First-principles data

The Si$_{N}$–H$_{i}$ center in beta-trisilicon tetranitride (No. 176) (charge +1, spin 1/2, on the N site with 3 Si at a mean 1.74 Å, about Cs symmetry, nucleus: N with 3 Si at 1.75 to 1.77 Å, 2.57 Å from the atom with the most spin, mean of 2 alike) was studied in r2SCAN on HSE06 geometries (remark: this charge is never the stable one), where its quadrupole coupling eQVzz/h of ¹⁴N equals -1.82 MHz and its net spin on the atom (in its Voronoi cell) equals 0.125 electrons.